[PET-OMat-S (machine-learned potential)] NaBaBi in F-43m: longitudinal acoustic velocity (polycrystalline average) = 2.547 km/s, vt (polycrystal) = 1.300 km/s, Debye temperature from elastic constants = 122.7 K
[MACE-MPA-0 (machine-learned potential)] intermetallic Ni3PdGa8 in Pm-3m: longitudinal acoustic velocity (polycrystalline average) = 4.185 km/s, vt (polycrystal) = 1.933 km/s, Debye temperature from elastic constants = 256.6 K